Simulation summary

PET-OMat-S (machine-learned potential) predicts that orthorhombic Pb3C2Sn [No. 20] has a θD^el of 190.3 K. MACE-MPA-0 (machine-learned potential) gives orthorhombic LaCo3Ni2 [No. 65] a θD^el of 322.3 K. PET-MAD-S 1.6 (machine-learned potential) predicts that monoclinic Mg2Zn2H5F3 [No. 8] has a θD^el of 440.0 K. SevenNet-l3i5 (machine-learned potential) gives orthorhombic BaSrSnTiO6 [No. 25] a θD^el of 512.6 K. PET-OMAD-S (machine-learned potential) predicts that tetragonal CsPbBr2Cl [No. 123] has a θD^el of 127.9 K. r2SCAN predicts that KRbSn2O3 [R-3m] has a θD^el of 274.1 K. PBE gives rhombohedral WSiC2 [No. 160] a θD^el of 543.0 K. LDA gives rhombohedral Cd2Zn3S3Se2 [No. 160] a θD^el of 263.9 K.